DFT results

When Ca₃GaAs₃ (space group Pnma, No. 62) is calculated with derived from first-order quasi-harmonic phonons in HSE06 (with r²SCAN's k-mesh correction), the thermoelastic relaxation strength ΔTE (HSE06, T = 300 K) is 17.38 parts per thousand.
When Al11O15N (space group P1) is calculated with derived from first-order quasi-harmonic phonons in HSE06 (with r²SCAN's k-mesh correction), the thermoelastic relaxation strength ΔTE (HSE06, T = 300 K) is 4.64 parts per thousand.
We ran derived from first-order quasi-harmonic phonons in HSE06 (with r²SCAN's k-mesh correction) on defect chalcopyrite ZnGa2S4 (space group I-4) and found that its thermoelastic relaxation strength ΔTE (HSE06, T = 300 K) is 4.50 parts per thousand.
We ran derived from first-order quasi-harmonic phonons in HSE06 (with r²SCAN's k-mesh correction) on indium tellurate (In₂TeO₆) (space group P321, No. 150) and found that its thermoelastic relaxation strength ΔTE (HSE06, T = 300 K) is 4.30 parts per thousand.
When strontium thiogallate (SrGa₂S₄) (space group Cccm, No. 66) is calculated with derived from first-order quasi-harmonic phonons in HSE06 (with r²SCAN's k-mesh correction), the thermoelastic relaxation strength ΔTE (HSE06, T = 300 K) is 13.80 parts per thousand.
We ran derived from first-order quasi-harmonic phonons in HSE06 (with r²SCAN's k-mesh correction) on copper aluminum ditelluride (CuAlTe₂) (space group I4̄2d, No. 122) and found that its thermoelastic relaxation strength ΔTE (HSE06, T = 300 K) is 9.41 parts per thousand.
When AlSiCN (space group P3m1) is calculated with derived from first-order quasi-harmonic phonons in HSE06 (with r²SCAN's k-mesh correction), the thermoelastic relaxation strength ΔTE (HSE06, T = 300 K) is 1.76 parts per thousand.